Computed values

Task: estimate the HSE06 result for Ga2Na2O2SSe (Pm).
Answer: computed band gap 3.51 eV